[r2SCAN with HSE06 band edges] a-HfO2–Nb3Tc interface (remark: a learned potential made the glass; doubtful): hole barrier = 4.08 eV
[r2SCAN+rVV10 with HSE06 band edges] Bi2O2Te (101) (I4/mmm) covered by Y3Ge4 (001) (Cmcm) (remark: this method failed a lab check: a barrier's change between two metals on one substrate): hole barrier = 0.573 eV
[r2SCAN with HSE06 band edges] a-HfO2–Cd3Ta interface (remark: a learned potential made the glass; doubtful): hole barrier = 4.18 eV
[r2SCAN with HSE06 band edges] a-SiO2–IrPd interface (remark: a learned potential made the glass; doubtful): hole barrier = 4.67 eV
[r2SCAN with HSE06 band edges] a-SiO2–HfRu interface (remark: a learned potential made the glass; doubtful): hole barrier = 5.42 eV
[r2SCAN with HSE06 band edges] NiTa on amorphous HfO2 (remark: a learned potential made the glass; doubtful): hole barrier = 4.00 eV
[r2SCAN with HSE06 band edges] CuTa on amorphous ZrO2 (remark: a learned potential made the glass; doubtful): hole barrier = 3.94 eV